First-principles data

r2SCAN+rVV10 predicts that trifluoroacetylacetone (enol) adsorbed on bare Ge(100), with buckled dimers (p(2×2)) (undissociated, 0.78 molecules/nm²) has a deformation energy of the surface of 0.53 eV, a deformation energy of the adsorbate of 2.72 eV, an interaction energy of the deformed adsorbate and surface of -4.92 eV and a nonlocal dispersion term of the adsorption energy of -0.45 eV.
r2SCAN+rVV10 predicts that the reaction O-H* + GaMe3 → O-GaMe2* + CH4 (first ligand exchange) on OH-terminated amorphous SiO2 (4.1 OH nm⁻²) (in-plane supercell area of 1.45 nm²) (remark: one patch of a glass that a learned potential made) has a change in the cell's outward dipole (after the step, with any gaseous product gone, from the surface before the step) of 0.16 e Å.
B2GP-PLYP-D3(BJ)//ωB97X-D3(BJ) gives gas-phase MnBr(CO)4 fragmentation yielding MnBr(CO)3 and CO (remark: not checked against measurements) a bond dissociation energy at 0 K of 1.28 eV.
r2SCAN + SOC + Boltzmann transport with a constant mean free path predicts that Ir3Sn7 (Im-3m) (r2SCAN structure) (remark: the same calculation in r2SCAN missed its lab check) has an ordinary weak-field Hall coefficient at 295 K (negative if electron-like) of 85.4 ×10⁻¹⁰ m³/C.
r2SCAN on HSE06 geometries gives B on C's site next to B on Si's site in 4H-SiC (P63mc) (4H polytype, charge -1, spin 1/2, on the hexagonal site of Si and the quasi-cubic site of C, about Cs symmetry, nucleus: C with 1 B at 1.70 Å and 3 Si at 1.89 to 1.91 Å, 2.94 Å from the atom with the most spin) a net spin on the atom (in its Voronoi cell) of 0.041 electrons.
rev-vdW-DF2//r2SCAN+rVV10 gives the reaction Hf* + 4 F* + C2H6(g) → Hf vacancy + HfF3(C2H5)(g) + HF(g) at a top Hf atom (originally bonded to 6 F) on amorphous-phase HfF4 (surface area of 1.39 nm² per cell) (remark: r2SCAN+rVV10 missed its lab check on which materials etch; one site of one small amorphous model) an overall reaction energy per atom removed of 4.50 eV.
LDA gives Pca2₁ ZrO2 with 3.12% Ca on cation sites, compensated by vacancies on 1.56% of O sites (epitaxially strained to the (111) plane of the polar phase at +1% biaxial strain, in its own lowest-energy orientation, single Zr31CaO63 SQS) (remark: not checked against measurements) a calculated band gap (counting any defect levels) of 3.45 eV.
r2SCAN+rVV10//rev-vdW-DF2 predicts that the dissociation of adsorbed CH3NH2 into adsorbed CH3 and NH2 on the Si-terminated NiSi2(111) surface (remark: the same calculation in rev-vdW-DF2 missed its lab check) has an activation barrier from the adsorbed reactant of 1.89 eV and an energy of the transition state relative to the gas-phase reactant of 0.63 eV.
r2SCAN+rVV10 predicts that N2 adsorbed on hydroxylated monoclinic HfO2(-111), with 2.3 terminal OH, 2.3 bridging OH and 2.3 H2O per nm² (coverage 0.76 per nm², intact) has a deformation energy of the surface of 0.04 eV, a deformation energy of the adsorbate of 0.00 eV, an interaction energy of the deformed adsorbate and surface of -0.34 eV, a nonlocal dispersion term of the adsorption energy of -0.14 eV, a zero-point energy change on adsorption of 0.04 eV and a highest harmonic wavenumber of the adsorbate of 2426 cm-1.
r2SCAN-D4//ωB97X-D3(BJ) gives the gas-phase dissociative electron attachment e⁻ + AsMe2(NHMe) → AsMe2⁻ + NHMe (remark: not checked against measurements) a thermochemical threshold energy at 0 K of 1.85 eV.
rev-vdW-DF2//r2SCAN+rVV10 gives HNEt2 adsorbed on β-Si3N4(0001) with 6.0 NH2 and 6.0 NH per nm² (undissociated, 0.67 molecules/nm²) (remark: not checked against measurements) an adsorption energy (negative if bound) of -0.44 eV.
PW6B95-D3(BJ)//ωB97X-D3(BJ) predicts that the gas-phase silylation AlH(CH3)2 + SiH2Cl2 → AlH(SiHCl2)(CH3) + CH4 (remark: not checked against measurements) has a reaction enthalpy at 298 K of -10.2 kJ/mol.
rev-vdW-DF2 gives MoH2Cp2 adsorbed on Mo(110) precovered with 11.4 O per nm² (in-plane cell area 1.75 nm²) (remark: this method missed its lab check on clean surfaces; an adsorbed state may be short-lived; it may split as it lands; the layer has a lower arrangement that the search missed; it binds differently on the clean surface) a change in adsorption energy from the clean surface (positive if weaker) of 0.99 eV.
r²SCAN predicts that the V_Al defect in tetragonal Al3Nb (niobium trialuminide) (I4/mmm) (Al3Ti-type structure) (remark: this method missed its lab check on diffusion in compounds) has an effective formation energy (stoichiometric crystal at 300 °C) of 2.08 eV.
HSE06 predicts that Y2Al (Pnma) (r2SCAN structure, axes b < a < c) has a product ρλ of resistivity and mean free path (constant mean free path, along a) of 23.4 ×10⁻¹⁶ Ω m², a product ρλ of resistivity and mean free path (constant mean free path, along b) of 31.3 ×10⁻¹⁶ Ω m², a product ρλ of resistivity and mean free path (constant mean free path, along c) of 24.1 ×10⁻¹⁶ Ω m² and a product ρλ of resistivity and mean free path (constant mean free path, from the conductivity's mean over directions) of 25.9 ×10⁻¹⁶ Ω m².
r2SCAN+rVV10 gives one Ir atom on free-standing pristine hexagonal bilayer SiO2 (at the transition state for passing through) (remark: the top is a crossing of two electronic states) a deformation energy of the sheet of 0.17 eV.
optB88-vdW//r2SCAN+rVV10 gives the reaction HfCl4 → HfCl3* + Cl* at a full inhibitor layer of (dimethylamino)trimethylsilane (bound by SiMe3(NMe2) + H* → SiC3H9* + C2H7N; 3.4 per nm²) on amorphous InGaZnO4 surface with an OH density of 6.9 nm⁻² (A = 1.16 nm² per cell) (remark: not checked against measurements; one patch of a glass that a learned potential made; the slab has a lower form) a reaction energy (from the separated reactants to the adsorbed products) of 0.62 eV.
harmonic transition-state theory on optB88-vdW//rev-vdW-DF2 predicts that SiHCl2* → SiHCl* + Cl* on the Si-terminated NbSi2(10-12) surface (remark: the same calculation in rev-vdW-DF2 missed its lab check on barriers) has a log10 of the forward rate constant in s⁻¹ (200 °C) of 10.1, a log10 of the forward rate constant in s⁻¹ (300 °C) of 10.5, a log10 of the forward rate constant in s⁻¹ (400 °C) of 10.8 and a log10 of the backward rate constant in s⁻¹ (300 °C, per site at unit coverages) of 5.9.
rev-vdW-DF2 predicts that SiH2I2* dissociation to SiHI2* + H* over the Ru/Si-terminated CsCl-type RuSi(110) slab (remark: this method missed its lab check; the barrier may be too low, as DFT didn't follow the whole path; it probably has a faster way to split; the saddle is mainly another motion than the bond's breaking) has an activation barrier from the adsorbed reactant of 0.24 eV and an energy of the transition state relative to the gas-phase reactant of -1.64 eV.
r²SCAN gives Mn on Ga's site at the antiphase boundary on (110) in cubic GaSb (gallium antimonide) (F-43m) (in the q = -1 charge state) a Bader charge of Mn (on the site nearest the fault plane) of 0.70 e, a distance from Mn to its nearest atom (on the site nearest the fault plane) of 2.492 Å, a Bader charge of Mn (far from the fault) of 0.76 e and a distance from Mn to its nearest atom (far from the fault) of 2.679 Å.
DD-RSH-CAM predicts that Pd on Si's site in diamond cubic Si (Fd-3m) has a distance from the Pd atom to its nearest neighbour, Si (charge 0) of 2.31 Å, a displacement of the Pd atom from the lattice site (charge 0) of 0.26 Å, a distance from the Pd atom to its nearest neighbour, Si (charge -1) of 2.32 Å and a displacement of the Pd atom from the lattice site (charge -1) of 0.20 Å.
B3LYP-D4/C-PCM predicts that Si cluster model Si(OH)F2-SiH3 undergoing Si-Si oxidation by aqueous peroxyacetic acid (stepwise oxidation mechanism, 3 additional explicit waters, etchant concentration 1 mol/L) (remark: this method missed its lab check) has a Gibbs energy rise at 25 °C (between the two points that set ωB97M-V's barrier) of 35.3 kJ/mol.
r2SCAN+rVV10 predicts that a C atom (bonded to 3 H and C) of intact adsorbed Pt(MeCp)Me3 on clean NiSi(010) (Pnma setting, b the shortest axis) (adsorbate coverage of 0.89 per nm²) (remark: the thin slab distorts; the surface is metastable, as it has a lower form; partly dissociated, with a bond stretched by over 18%; at best metastable, as a reacted form is lower) has a bond length C-H of 1.09 Å, a bond length C-C of 1.49 Å and a height above the adsorbate-free surface's top heavy atom of 4.0 Å.
LAK ΔSCF on r2SCAN geometries predicts that a Zn atom (with a share of the trapped electrons; neighbours O at 1.94, 2.00 and 2.04 Å; nearest metal Zn at 2.46 Å; 4.22 Å from the defect) at interstitial H (charge -1; as a hydroxyl; nearest metals Ga at 2.4 Å, Zn at 2.4 Å, Zn at 2.6 Å, Zn at 2.7 Å and Zn at 2.9 Å) in amorphous In-Ga-Zn-O (In:Ga:Zn = 2:1:2) (remark: not checked against measurements; a learned potential made the glass; metals trap two of the electrons, and in HSE06 such forms are almost never as stable as charge +1; includes a lasting rearrangement of the glass; without the cell's charged background, about 0.2 eV higher per unit of positive charge) has a core-level Zn 2p binding-energy shift (relative to its element's mean in the defect-free film) of 0.04 eV.
ωB97M-V//ωB97X-D3(BJ) gives gaseous Si(NsBu2) (name: (di-sec-butylamido)silicon) (remark: not checked against measurements) a vertical ionization energy of 5.90 eV and an adiabatic ionization energy of 5.58 eV.
PBE0-D3(BJ)//ωB97X-D3(BJ) gives the gas-phase ion-pair formation e⁻ + Si(OMe)3(OAc) → Si(OMe)3⁺ + OAc⁻ + e⁻ (remark: not checked against measurements) a thermochemical threshold energy at 0 K of 8.25 eV.
harmonic transition-state theory on RPBE//rev-vdW-DF2 predicts that the dissociation of adsorbed AlHF2 into adsorbed AlF2 and H on the Al/Co-terminated CoAl(110) surface has a log10 of the backward rate constant in s⁻¹ (300 °C, per site at unit coverages) of 12.1 and a log10 of the reaction probability per collision from the gas (300 °C) of 0.0.
HSE06 ΔSCF on r2SCAN+rVV10 geometries gives a surface O atom (bonded to Al, and to Ti of the adsorbate; accepting an H bond from O; 0.2 Å above the adsorbate-free surface's top heavy atom) beside the adsorbed product of the step O-H* + O-TiCl3* → (O)2TiCl2* + HCl (earlier: TiCl4 binds at O-H and loses Cl as HCl) on hydroxylated α-Al2O3(0001), with 15.3 bridging OH per nm² (coverage 0.73 per nm²) (remark: its lab check passed, but had no case like this; the product may have lower forms) a core-level O 1s binding energy (from the vacuum level of the adsorbate-free surface, calibrated to one measured line) of 534.42 eV and a core-level O 1s binding-energy shift (relative to the substrate's own line) of 0.26 eV.
HSE06 (partly with r2SCAN force constants) + T-matrix and Boltzmann transport gives the Sn_B defect in cubic BN (boron nitride) (F-43m) ([defect] = 1×10²⁰ cm⁻³, q = +1, ignoring scattering from mobile carriers) (remark: the same calculation in r2SCAN missed its lab check on dopants that give free carriers; from a small supercell, whose images affect the defect strongly) a lattice thermal conductivity at 300 K (with only the defect's mass change) of 347 W/(m K).
r²SCAN predicts that an O vacancy holding one H in amorphous In-Ga oxide (In:Ga = 3:1) (Fermi level at the CB minimum, reservoirs ½O2 and ½H2) (remark: a learned potential made the glass; not checked against measurements; some of its traps are shallow in r2SCAN, and may ionise in a larger cell) has a standard deviation over sites of the formation energy (charge -1) of 0.46 eV.
RPBE//rev-vdW-DF2 gives Ta(NH2)I* → Ta(HI)(NH)* on the N-terminated ε-TaN(10-11) surface an activation barrier from the adsorbed reactant of 2.51 eV.
r²SCAN gives a Zn atom (bonded to 4 O; 3.93 Å from the defect) at an O vacancy (charge 0; the missing O was bonded to 1 Ga and 2 Zn; nearest metals Ga at 1.5 Å, Zn at 1.7 Å, Zn at 1.7 Å, Zn at 3.4 Å and Zn at 3.4 Å) in amorphous In-Ga-Zn-O (In:Ga:Zn = 1:1:4) (remark: such values missed their lab check; a learned potential made the glass) a quadrupole coupling C_Q of ⁶⁷Zn of -19.2 MHz and a field-gradient asymmetry η of 0.69.